LiNbO3-type lithium tantalate / vdW-DF2 / lattice constant a: 5.237 Å / lattice constant c: 14.123 Å; vs measured: a = 5.152, c = 13.778 Å (stoichiometric composition)